First-principles data

With rev-vdW-DF2, we obtain for an ordered monolayer of the thiol C11H22S (R-SH → RS* + ½ H2, R = undec-10-enyl) on clean Co(0001) (molecules packed at 3.81 per nm², 1 to a cell) (remark: this kind of calculation missed its lab check) an adlayer thickness from the outermost atom of the uncoated surface to that of the adsorbates, disregarding hydrogen of 11.3 Å.
With r2SCAN+rVV10//rev-vdW-DF2, we obtain for the reaction MoO2Br2* + B* → MoO2Br* + BBr* on Mo(110) precovered with 23.2 B per nm² (1.12 nm² cell) (remark: the same calculation in rev-vdW-DF2 missed its lab check on clean surfaces' barriers; a ligand has nearly left the adsorbed molecule) a ΔE‡ from the separately adsorbed reactants of 0.93 eV.
With PBE0-D3(BJ)/SMD//B3LYP-D4, we obtain for OH⁻-induced Ge–Ge cleavage of Ge(GeH3)(OH)2-GeH3 in water (cluster model for Ge) (without additional explicit water molecules, etchant 1 mol L⁻¹, associative route) (remark: this method missed its lab check; with so few waters the barrier may be far off; ωB97M-V's barriers for Ge and SiGe are far above those from measured etch rates) a Gibbs free energy of activation ΔG‡ at 25 °C for the greatest climb from the reactants or any previously reached minimum of 52.0 kJ mol⁻¹ and a log10 of the per-bond transition state theory rate in s⁻¹ at 25 °C in 1 M etchant of 3.7.
With r2SCAN+rVV10 + harmonic transition-state theory on rescaled r2SCAN geometries and vibrations, we obtain for Br interstitial migration in tantalum nitride (Ta2N) (P-31m) (along the fastest axis, parallel to the (001) plane, HBr and H2 partial pressures of 1 bar each, dilute-solution approximation, compound formation neglected) (remark: not checked against measurements; the lowest interstitial has a host atom off its site, which may take a high barrier to reach; in the undisturbed crystal it would dissolve less, bind to vacancies more strongly and perhaps move faster; the small cell strains the interstitial, raising its energy; the small cell strains the saddle, raising its energy; reaching this path from the most stable site may cost more) a log10 permeability in atoms/(m·s) at 100 °C of -100.8, a log10 permeability in atoms/(m·s) at 400 °C of -48.8 and a log10 permeability in atoms/(m·s) at 800 °C of -24.6.
Calculations on C on the Al site in α-Al2O3 (N↑ − N↓ equivalent to 0 μB at q = +1 and 1 μB at q = 0) with HSE06 + one-dimensional multiphonon theory (remark: other routes probably dominate; such values missed their lab check badly, and real capture can be far faster) yield a direct multiphonon electron capture cross-section at room temperature, charge state +1 of 8.8e-17 cm², a direct multiphonon electron capture cross-section at 150 K, charge state +1 of 1.4e-16 cm², a direct multiphonon electron capture cross-section at 450 K, charge state +1 of 1e-16 cm², a direct multiphonon rate coefficient for electron capture at room temperature into the defect with initial charge q = +1 of 1.7e-09 cm³/s and an activation energy of the electron capture cross-section near 300 K, charge state +1 of 0.00 eV.
Calculations on a Ga atom (bonded to 5 O; to 4 O without the defect; 3.46 Å from the defect) at an O vacancy holding one H (charge -1; as H on metal; the missing O was bonded to 1 In, 1 Ga and 2 Zn; nearest metals In at 2.0 Å, Zn at 2.0 Å, Zn at 2.1 Å, Ga at 2.2 Å and Zn at 3.4 Å) in amorphous In-Ga-Zn oxide (In:Ga:Zn = 1:1:2) with r2SCAN meta-GGA (remark: not checked against measurements; a learned potential made the glass; metals trap two of the electrons, and in HSE06 such forms are almost never as stable as charge +1; without the cell's charged background, about 0.2 eV higher per unit of positive charge; with the core hole its sign may differ) yield a Ga 1s binding energy shift in the initial-state approximation, relative to the Ga mean in the pristine film of -0.24 eV and an initial-state Ga 1s core-level binding energy shift relative to the same atom in the defect-free structure of -0.28 eV.
Calculations on the band of the O-H stretch of OH bonded to Ga and In (one mode per cell) at the reacting site before the step O-H* + ZnEt2 → O-ZnEt* + C2H6 on amorphous InGaZnO4 with 6.9 OH/nm² (computational cell 1.2 nm² in area) with r2SCAN+rVV10 (remark: not checked against measurements; one small patch, and a learned potential made the glass) yield an out-of-plane IR intensity per cell of 30 km/mol.
With HSE06 hybrid DFT, we obtain for an N vacancy near the interface of Al2SiO5 on GaN(0001) (6.1 Å into the GaN from interface 2, the N face, (000-1), of GaN against Al2SiO5, at a site bonded to 4 Ga) (remark: one site in one model; one charge is only metastable; this method missed its lab check; includes rebonding) a ΔQ (+1/-1) of 10.8 amu^½ Å.
Calculations on the reaction Cu(hfac)(cod)(g) + 11/2 O3(g) → Cu(s) + cod(g) + 5/4 CF4(g) + 15/4 CO2(g) + 11/2 O2(g) + HF(g) (cod: 1,5-cyclooctadiene, hfac: hexafluoroacetylacetonate) with rev-vdW-DF2 (remark: this method missed its lab check, putting depositions too far uphill) yield an electronic energy change of the reaction, ΔE of -19.75 eV, a ΔrG at 200 °C, pi = 1 bar for every gas of -23.99 eV, a ΔrG at 300 °C, pi = 1 bar for every gas of -24.86 eV and a ΔrG at 400 °C, pi = 1 bar for every gas of -25.71 eV.
With rev-vdW-DF2, we obtain for the band of the rock of CH3 bonded to C (mixed with the twist of CH2 bonded to C and Si; one mode per cell) at the reacting site after the step N-H* + Si(nPr)(OMe)3 → N-Si(nPr)(OMe)2* + MeOH on NH2/NH-terminated β-Si3N4(0001) (6.0 NH2 nm⁻², 6.0 NH nm⁻²) (computational cell 1.5 nm² in area) (remark: not checked against measurements; the product may have lower forms) an out-of-plane IR intensity per cell of 13 km/mol.
With r2SCAN+rVV10, we obtain for the band of the bend of CH bonded to two C and Co (mixed with the C-C stretch of CH bonded to two C and Co; the 4th highest in wavenumber of 6 such; 2 modes per cell) at the reacting site after the step CoCp(CO)2 → Co(C5H5)(CO)* + CO* on bare Ru(0001) (1.0 nm² cell) (remark: the product may have lower forms) a portion of the band attributable to the stated motion of 55 %.
With DD-RSH-CAM, we obtain for Ru on the Mg site in magnesium zinc oxide (MgZnO2) (Pmc2_1) (alloy with an ordered atomic arrangement) (remark: less sure for a partly filled d or f shell; the host's gap may be too wide) a trap level Et − Ev (+2/+3) of 1.20 eV, a trap depth Ec − Et (+2/+3) of 4.54 eV, a trap level Et − Ev (+1/+2) of 2.17 eV, a trap depth Ec − Et (+1/+2) of 3.56 eV, a trap level Et − Ev (0/+1) of 4.03 eV and a trap depth Ec − Et (0/+1) of 1.70 eV.
Calculations on substitutional Sb on the Pd site in amorphous Pd80Si20 (unweighted average over sites) with PBEsol on r2SCAN geometries (remark: not checked against measurements; a learned potential made the glass; sites were chosen for an easy hop of the host's atom) yield a vacancy-mediated migration barrier into an adjacent Pd vacancy of 0.25 eV.
Calculations on an In atom (with a share of the trapped electrons; neighbours O at 2.10, 2.11 and 2.13 Å; nearest metal In at 2.76 Å; 1.49 Å from the defect) at an O vacancy with one H 3.4 Å away (charge -1; as H on metal; the missing O was bonded to 3 In and 1 Ga; the metals nearest to the vacant site are In at 1.5 Å, In at 2.0 Å, Ga at 2.2 Å, In at 3.3 Å and Ga at 3.6 Å) in non-crystalline In-Ga oxide of metal composition In:Ga = 1:1 with r2SCAN meta-GGA (remark: a learned potential made the glass; metals trap two of the electrons, and in HSE06 such forms are almost never as stable as charge +1) yield an increase in s-electron count within the atomic sphere relative to the same atom without the defect of 0.15.
With r2SCAN+rVV10, we obtain for the band of the N-C stretch of CH3 bonded to N (mixed with the C-C stretch of CH3 bonded to C; the lower in wavenumber of 2 such; one mode per cell) at the reacting site after the step O-H* + Hf(NEtMe)4 → O-Hf(NEtMe)3* + HNEtMe on Ge(100)-(2×1), with one OH and one H on each dimer, and every OH on the same side of the row (1.3 nm² cell) (remark: not checked against measurements; the product may have lower forms) an out-of-plane IR intensity per cell of 2.9 km/mol.
Calculations on an O atom (of a hydroxyl; neighbours Zn at 2.07 Å (which has 4 O), In at 2.13 Å (6 O), In at 2.19 Å (5 O); H at 0.998 Å; 1.0 Å from the defect) at interstitial H (charge +1; as a hydroxyl; nearest metals Zn at 2.4 Å, Zn at 2.4 Å, In at 2.5 Å, In at 2.6 Å and Ga at 2.7 Å) in amorphous In-Ga-Zn oxide (In:Ga:Zn = 2:1:2) with r2SCAN meta-GGA (remark: not checked against measurements; a learned potential made the glass; without the cell's charged background, about 0.2 eV higher per unit of positive charge; with the core hole its sign may differ) yield an O 1s binding energy shift in the initial-state approximation, relative to the O mean in the pristine film of 0.97 eV and an initial-state O 1s core-level binding energy shift relative to the same atom in the defect-free structure of 1.71 eV.